r2SCAN predicts that Cu3Au-type MnPt<sub>3</sub>(111) surface (remark: on (111), nearest to Pt) has a r²SCAN transition state energy for dissociative chemisorption of H<sub>2</sub>S of -0.65 eV and a r²SCAN co-adsorption energy of adjacent H<sub>2</sub>S fragments of -1.29 eV.
r2SCAN predicts that Pd<sub>6</sub>Si<sub>2</sub>As(11-21) surface (space group P-62m, #189) (remark: on the PdAs side of (11−21), next to Pd, at a higher saddle than the lowest, with the bond at 1.72 Å) has a r²SCAN transition state energy for dissociative chemisorption of H<sub>2</sub>S of -0.48 eV.